[r2SCAN] Ge in P43212, (100) surface, ending in Ge over Ge, Ge and Ge: vertical relaxation of surface germanium (negative towards the centre of the slab) = -0.67 Å